DFT results

1. A15 AuV3 (No. 223), As-for-Au substitution, substituted fraction x = 1/8: PBEsol density of states within about 0.4 eV of the Fermi level 1.285 states/eV per atom
2. tetragonal Mo4Si3V (No. 140): HSE06 density of states within about 0.4 eV of the Fermi level 0.456 states/eV per atom
3. Hf3VZn8 (Cm): vdW-DF-cx density of states within about 0.4 eV of the Fermi level 0.698 states/eV per atom, spin polarisation near the Fermi level -19.38 %, largest spin moment on one atom 2.059 μB
4. tetragonal Mo5NbW2 (No. 139), neutral Nb-on-W antisite defect, calculated in a cell of 32 atoms: PBEsol density of states within about 0.4 eV of the Fermi level 0.491 states/eV per atom
5. La6Sc3Pd2Ir10Sb9 (C222), close pair: r2SCAN density of states within about 0.4 eV of the Fermi level 0.618 states/eV per atom, interaction energy of the pair (negative for attraction) -0.062 eV
6. ScTe (P63/mmc), Sn substituting for Sc, 25% Sn: PBEsol density of states within about 0.4 eV of the Fermi level 0.640 states/eV per atom
7. monoclinic CoSi (No. 12): LDA density of states within about 0.4 eV of the Fermi level 0.572 states/eV per atom
8. rhombohedral AgInSe2 (No. 166), Pb-for-In substitution, substituted fraction x = 1/7: LAK density of states within about 0.4 eV of the Fermi level 0.374 states/eV per atom
9. L12 Ni3Sn (Pm-3m), Ir substituting for Ni, 16.7% Ir: HSE06 density of states within about 0.4 eV of the Fermi level 0.557 states/eV per atom
10. orthorhombic B2Ni4PdPt (No. 38): PBEsol density of states within about 0.4 eV of the Fermi level 0.750 states/eV per atom, shear modulus (Hill average) 52.78 GPa, Young's modulus (Hill average) 147.6 GPa, highest zone-centre vibration of the computed cell 557.6 cm⁻¹, energy of mixing from PtNi2B and PdNi2B in the Cmcm structure -0.545 meV/atom, Poisson's ratio (Hill average) 0.399
11. Pd5AuCu2 (I4/mmm): PBEsol density of states within about 0.4 eV of the Fermi level 0.892 states/eV per atom
12. tetragonal Al3Cu2Rh (No. 123), Ge-for-Al substitution (next to 6 Al, 4 Cu and 4 Rh), substituted fraction x = 1/12: vdW-DF-cx density of states within about 0.4 eV of the Fermi level 0.341 states/eV per atom
13. PdNiIn4 (Fmmm): r2SCAN+SOC density of states within about 0.4 eV of the Fermi level 0.437 states/eV per atom
14. tetragonal Al2YZn2 (No. 139), neutral Ne in an interstitial position, calculated in a cell of 25 atoms: r2SCAN+D3(BJ) density of states within about 0.4 eV of the Fermi level 0.250 states/eV per atom
15. tetragonal ordered Ta0.5Nb0.5Sn2 (No. 140): optB86b-vdW density of states within about 0.4 eV of the Fermi level 0.594 states/eV per atom
16. LaRhSn2 (C2/m): vdW-DF3-opt2 density of states within about 0.4 eV of the Fermi level 0.506 states/eV per atom